Nd2Ni2Ga (Immm) by HISS -> density of states within about 0.2 eV of the Fermi level 0.502 states/eV per atom, spin polarisation near the Fermi level 4.45 %, largest spin moment on one atom 3.060 μB